First-principles data

Q: What does HSEsol give for the (100) surface of AuPS4 (I-4) (16.4 Å film)?
A: The E$_{vac}$ − E$_{VBM}$ is 6.36 eV.

Q: What does PBEsol give for the neutral Vac$_\text{Na}$ defect (site 2 of 2) in monoclinic Na$_{2}$PS$_{3}$ (C2/m) (36-atom supercell)?
A: The mean outward NN displacement Δr around the defect is 0.009 Å and the largest displacement of a host atom is 0.254 Å.

Q: What does MACE-MPA-0 (machine-learned potential) give for hexagonal YLaH$_{6}$O$_{6}$ (P$\bar{6}$)?
A: The G$_{H}$ is 10.90 GPa, the Hill-averaged Young's modulus is 31.03 GPa, the highest zone-center phonon frequency of the computed cell is 3689 cm⁻¹ and the energy of mixing ΔE$_{mix}$ (reference states: LaH$_{3}$O$_{3}$ and YH$_{3}$O$_{3}$, both in space group P63/m) is 8.795 meV per atom.

Task: estimate the PBEsol result for orthorhombic SnGeSi$_{4}$ (Imm2).
Answer: lattice parameter a 3.992 Å, cell parameter along the b axis 3.998 Å, unit-cell parameter c 16.98 Å, calculated density 3.721 g/cm³, average nearest-neighbor distance 2.421 Å and minimum pair distance r$_{min}$ (H atoms omitted) 2.382 Å